Compound, Symmetry, Case, Functional, Remark, Result
ZnAlAsSe, R3m, "Sb substituting for Se, 1 in 7", TASK, "doubtful: the moment doesn't fit the electron count, so bands are partly filled on this k-mesh", net spin moment of the cell 0.877 μB; largest spin moment on one atom 0.158 μB
W2Al, No. 164, -, EAM (force field), -, elastic constant C44 58.66 GPa; Poisson's ratio (Hill average) 0.341; longitudinal speed of sound in a polycrystal 4.878 km/s; transverse speed of sound in a polycrystal 2.395 km/s; elastic Debye temperature 311.0 K